First-principles data

- RhGaGe2 in Cmcm: DFT-r2SCAN (ρλ)_max (worst transport axis) 46.2 ×10⁻¹⁶ Ω m²